Computed values

Task: estimate the DFT-PBE result for a TiNiGe(100) slab (space group Pnma, #62) (12.3 Å thick).
Answer: work function Φ 2.95 eV